Computed values

1. FePdSi (iron palladium silicide) [Pnma], double counting: fixed, bands: pbesol, kelvin: 600: PBEsol+DMFT at 600 K with a fixed double counting magnetic-ion PDOS normalized to the total DOS at the poorer DMFT gap edge (0 when the gap is absent or determined by a wide band) 0.00 %
2. LiCrN2 [I-42d], j: 0.2, double counting: following, bands: r2scan, kelvin: 600: r2SCAN+DMFT at 600 K with J = 0.2 eV magnetic-ion PDOS normalized to the total DOS at the poorer DMFT gap edge (0 when the gap is absent or determined by a wide band) 0.00 %
3. Fe9Si (iron silicide) [P4/mmm], double counting: fixed, bands: pbesol, kelvin: 600: PBEsol+DMFT at 600 K with a fixed double counting magnetic-ion PDOS normalized to the total DOS at the poorer DMFT gap edge (0 when the gap is absent or determined by a wide band) 0.00 %, mean long-time local moment on iron in dynamical mean-field theory 1.68 μB
4. Nb8Fe7IrSb8 (niobium iron iridium antimonide) [R3m]: PBEsol+DMFT at 600 K with a fixed double counting magnetic-ion PDOS normalized to the total DOS at the poorer DMFT gap edge (0 when the gap is absent or determined by a wide band) 0.00 %
5. Hf2Mn4AuGa2C3 [Cmcm], double counting: fixed, bands: r2scan, kelvin: 600: r2SCAN+DMFT at 600 K with a fixed double counting magnetic-ion PDOS normalized to the total DOS at the poorer DMFT gap edge (0 when the gap is absent or determined by a wide band) 0.00 %
6. NiTi7N8 (nickel titanium nitride) [Fm-3m], double counting: fixed, bands: pbesol, kelvin: 600: PBEsol+DMFT at 600 K with a fixed double counting magnetic-ion PDOS normalized to the total DOS at the poorer DMFT gap edge (0 when the gap is absent or determined by a wide band) 0.00 %
7. Ti4Mn4H [I4/mmm], double counting: fixed, bands: r2scan, kelvin: 600: r2SCAN+DMFT at 600 K with a fixed double counting magnetic-ion PDOS normalized to the total DOS at the poorer DMFT gap edge (0 when the gap is absent or determined by a wide band) 0.00 %
8. Fe3CoSi4 (iron cobalt silicide) [R3], double counting: fixed, bands: r2scan, kelvin: 600: r2SCAN+DMFT at 600 K with a fixed double counting magnetic-ion PDOS normalized to the total DOS at the poorer DMFT gap edge (0 when the gap is absent or determined by a wide band) 0.00 %
9. ScCoPd2 intermetallic [P4/mmm], j: 0.44, double counting: fixed, bands: pbesol, kelvin: 600: PBEsol+DMFT at 600 K with J = 0.44 eV and a fixed double counting magnetic-ion PDOS normalized to the total DOS at the poorer DMFT gap edge (0 when the gap is absent or determined by a wide band) 0.00 %
10. L10 iron platinum [P4/mmm], u: 2.1, j: 0.82, double counting: fixed, bands: r2scan, kelvin: 600: r2SCAN+DMFT at 600 K with U = 2.1 eV, J = 0.82 eV and a fixed double counting magnetic-ion PDOS normalized to the total DOS at the poorer DMFT gap edge (0 when the gap is absent or determined by a wide band) 0.00 %
11. KBaNb2O6 (potassium barium niobium oxide) [Fm-3m], double counting: following, bands: r2scan, kelvin: 600: r2SCAN+DMFT at 600 K magnetic-ion PDOS normalized to the total DOS at the poorer DMFT gap edge (0 when the gap is absent or determined by a wide band) 0.00 %
12. Mg2Fe6Ni6As7 [P-6], double counting: fixed, bands: r2scan, kelvin: 600: r2SCAN+DMFT at 600 K with a fixed double counting magnetic-ion PDOS normalized to the total DOS at the poorer DMFT gap edge (0 when the gap is absent or determined by a wide band) 0.00 %
13. copper(II) metasilicate [Pbcm], double counting: following, bands: pbesol, kelvin: 600: PBEsol+DMFT at 600 K magnetic-ion PDOS normalized to the total DOS at the poorer DMFT gap edge (0 when the gap is absent or determined by a wide band) 49 %
14. hollandite-type KRu4O8, double counting: following, bands: pbesol, kelvin: 600: PBEsol+DMFT at 600 K magnetic-ion PDOS normalized to the total DOS at the poorer DMFT gap edge (0 when the gap is absent or determined by a wide band) 0.00 %
15. BaMoO3 (barium molybdenum oxide) [R-3m], u: 4.1, double counting: following, bands: pbesol, kelvin: 600: PBEsol+DMFT at 600 K with U = 4.1 eV magnetic-ion PDOS normalized to the total DOS at the poorer DMFT gap edge (0 when the gap is absent or determined by a wide band) 0.00 %
16. CoPd intermetallic [Cmcm]: r2SCAN+DMFT at 600 K with a fixed double counting magnetic-ion PDOS normalized to the total DOS at the poorer DMFT gap edge (0 when the gap is absent or determined by a wide band) 0.00 %